First-principles data

Within r2SCAN meta-GGA, La₈RuZn₂ (space group #12) is found to have an unscreened plasma frequency of 2.43 eV, an RMS Fermi velocity of 2.48 ×10⁵ m/s, a ρλ of 22.5 ×10⁻¹⁶ Ω m², a lowest Drude plasma frequency of 2.30 eV, a largest intraband plasma frequency of 2.57 eV and a figure of merit ρλ along the optimal transport axis of 20.9 ×10⁻¹⁶ Ω m².

MgPd₃Ag (space group #15) was studied in r2SCAN meta-GGA, where its average interband dielectric loss factor ε″ over the 800–2500 nm band equals 26.

Within HSE06 hybrid DFT, NiMnTe₆ (space group #148) is found to have a calculated bandgap energy of 0.00 eV.

Within r2SCAN meta-GGA, La₄Zr₃O₁₂ (space group #2) is found to have a mean atomic volume of 14.8 Å³/atom.